Simulation summary

compound, symmetry, functional, mass per unit volume [g/cm^3], ⟨dNN⟩ [Å], lattice constant a [Å], unit-cell parameter c [Å], Ba-site bond length averaged over the 8 nearest neighbours [Å]
Ba2RuRhGe2, "P-4m2, tetragonal", PBEsol, 6.774, 2.749, 4.291, 8.305, 3.322